Calculated properties

When Ag₄PdSc in F4̄3m, cubic is calculated with DFT-HSE06 (remark: without LO-TO splitting), the highest Γ-point phonon frequency is 284 cm-1.